DFT results

DFT-PBEsol predicts that BaSr2CaS4 (Cmmm, orthorhombic) (biaxially strained by -3% in the (001) plane) has a theoretical energy gap of 1.9 eV. vdW-DF2 gives YRh2GeP (I4mm, tetragonal) a DOS near EF (about ±0.2 eV) of 0.572 states/eV per atom. SCAN predicts that Ca2Au4GaGe3 (P-4m2, tetragonal) (under 2 GPa pressure) (remark: doubtful: the average over energy may be far from the value at the Fermi level itself, and can even change the other way) has a DOS near EF (about ±0.2 eV) of 0.376 states/eV per atom. DFT (LDA) gives Co2Ag3Cu2 (C2/m, monoclinic) a net magnetization of 0.5 μB/atom. PBEsol+SOC predicts that Sc2Ir3Pb2 (R3m, rhombohedral) (in the unit cell of Sc2Ir3Sn2) has a DOS near EF (about ±0.2 eV) of 0.373 states/eV per atom. DFT (LDA) gives Pd5Sn (C2/m, monoclinic) a DOS near EF (about ±0.2 eV) of 0.609 states/eV per atom. SevenNet-0 (machine-learned potential) gives Cd3Pb4S3Se4 (R3m, rhombohedral) (remark: without LO-TO splitting) a highest Γ-point phonon frequency of 235 1/cm. r²SCAN+D3(BJ) predicts that Ag3Pd5 (C2/m, monoclinic) (ordered C2/m structure with 54% unlike-atom pairs) (remark: doubtful: the average over energy may be far from the value at the Fermi level itself, and can even change the other way) has a DOS near EF (about ±0.2 eV) of 0.783 states/eV per atom. PBEsol+D3(BJ) gives Ca2In (Cmcm, orthorhombic) (under 4.5 GPa pressure) (remark: doubtful: the cell's symmetry or starting geometry may have kept it from a lower structure) a DOS near EF (about ±0.2 eV) of 0.685 states/eV per atom. DFT-r2SCAN predicts that Fe7Ge (I4/mmm, tetragonal) has a volume of 12 Å3/atom. DFT-HSE06 predicts that CaZnCdSeO6 (R3, rhombohedral) (in the unit cell of CaZnCdTeO6) has a median energy of optical transitions of 10.44 eV. DFT-r2SCAN gives CdZn2BiSb (P-3m1, trigonal) (biaxially strained by -1% in the (0001) plane) a cell length a of 4.317 angstrom, a c-axis lattice parameter of 15.35 angstrom, a crystallographic density Dx of 7.696 g cm⁻³, an average nearest-neighbor distance of 2.802 angstrom, a min. Cd–1NN distance of 3.076 angstrom and a maximum first-shell Cd–neighbour separation r_max of 3.130 angstrom. vdW-DF2 gives Gd2CN2O2 (P-3m1, trigonal) (ε_biax = +1.6% in the (0001) plane, all other strains zero) a net magnetization of 2.0 μB/atom. r²SCAN+D3(BJ) gives C10H4N2S2 (P2_1/c, monoclinic) (ε_biax = +3% in the (010) plane, all other strains zero) an average nearest-neighbor distance of 1.238 angstrom, a min. S–1NN distance of 1.708 angstrom and a maximum first-shell S–neighbour separation r_max of 1.729 angstrom. DFT-r2SCAN gives Co2Ag2Ir3 (Cm) (+1.6% biaxial strain in the (001) plane) (remark: doubtful) an E_strain of 4.852 meV per atom and a mean in-plane stress (negative in compression) of 3.341 GPa. vdW-DF-cx gives MoTiTe4 (P2/m, monoclinic) a DOS near EF (about ±0.2 eV) of 0.748 states/eV per atom. HSEsol predicts that orthorhombic zinc silicon nitride (Pna2_1, orthorhombic) ([001]–[100] shear strain: +3%) has a theoretical energy gap of 4.7 eV. PET-OMat-S (machine-learned potential) gives Co4Pd3Ni2 (C2/m, monoclinic) a formation energy from the elements of 0.0 eV atom⁻¹. DFT-r2SCAN predicts that Hf4MoWPb2 (P4/mmm, tetragonal) (biaxially strained by +3% in the (100) plane) has a volume of 21 Å3/atom. DFT-r2SCAN gives VRe (Imma, orthorhombic) a volume of 14 Å3/atom. TASK predicts that Pb2SnTiO6 (Fm-3m, cubic) has a theoretical energy gap of 3.7 eV. CHGNet 0.3.0 (machine-learned potential) gives WC-type tungsten mononitride ([0001]–[1-100] shear strain: +2.25%) an E_strain of 1.299 meV per atom and a σ_shear of 1.604 GPa. DFT-PBEsol predicts that TaRuGe (P-6m2) (remark: without LO-TO splitting) has a highest Γ-point phonon frequency of 278 1/cm. PBEsol+SOC gives inverse Heusler Fe2CoGe a theoretical energy gap of 0.0 eV.